r²SCAN run on N vacancy close to the interface between SiO₂ and the underlying Si₃N₄, distance to interface 2 = 5.0 Å, in a-Si₃N₄, Si coordination number 3 (remark: one site in one model; the glass itself may hold the carrier; the same calculation in HSE06 missed its lab check) finished: thermodynamic charge-state transition energy (+1/-1) measured from the valence band top of amorphous Si₃N₄ = 0.78 eV